DFT results

1. lutetium zirconium antimonide Lu₂ZrSb₂ (P4/nmm): PBEsol, from the Fermi surface average plasma frequency 2.75 eV